{"formula": "Cs3TlF4", "sg": "#160", "xc": "r2SCAN", "static relative permittivity": 8}